Simulation summary

With GGA-PBEsol, we obtain for randomly placed Ta atoms on Ti sites in TiSi2 in Fddd (2.9 per 100 lattice sites, or 9% of the Ti sites) a typical dNN(Ta–Ta) of 4.48 Å, a typical interatomic distance from tantalum to the closest titanium atom of 3.17 Å, a typical interatomic distance from tantalum to the closest silicon atom of 2.57 Å, a typical dNN(Ti–Ti) of 3.18 Å, a typical interatomic distance from titanium to the closest silicon atom of 2.53 Å and a typical dNN(Si–Si) of 2.51 Å.
Calculations on an O atom (bonded to 1 Ga and 3 Zn at 1.89 to 2.12 Å) in amorphous gallium-zinc oxide (2:1 Ga:Zn) (sample 3, generated by quenching, no defect introduced) with HSE06 on r2SCAN geometries (remark: such values missed their lab check; a learned potential made the glass) yield a NQCC C_Q for ¹⁷O of -1.62 MHz.